{"compound": "monoclinic ZrO2", "system": "pair made of a substitutional niobium impurity at the zirconium site and an oxygen interstitial, charge -2, spin 1/2, about C1 symmetry, nucleus: Zr with 7 O at 2.05 to 2.38 Å, 3.42 Å from the atom with the most spin", "method": "DFT-HSE06", "remark": "hardly checked against measurements for such a metal; the isotropic part is numerically unsure by about 3 MHz; the isotropic part lacks core polarization", "principal ⁹¹Zr hyperfine value (smallest in size) [MHz]": -4.76, "principal ⁹¹Zr hyperfine value (middle in size) [MHz]": -5.74, "principal ⁹¹Zr hyperfine value (largest in size) [MHz]": -6.44}
{"compound": "ordered Hf0.5Zr0.5O2", "space_group": "Pc, monoclinic", "system": "pair made of a substitutional nitrogen impurity at the oxygen site and a substitutional yttrium impurity at the hafnium site, polar orthorhombic phase, Hf and Zr in alternate (001) planes, charge +3, spin 1/2, on the O site with 2 Hf and 1 Zr at a mean 2.11 Å, about C1 symmetry, nucleus: Zr with 6 O at 1.99 to 2.24 Å and 1 N at 2.26 Å, 2.26 Å from the atom with the most spin", "method": "DFT-HSE06", "remark": "the isotropic part is numerically unsure by about 3 MHz; the isotropic part lacks core polarization", "principal ⁹¹Zr hyperfine value (smallest in size) [MHz]": 0.81, "principal ⁹¹Zr hyperfine value (middle in size) [MHz]": 16.9, "principal ⁹¹Zr hyperfine value (largest in size) [MHz]": 18.5}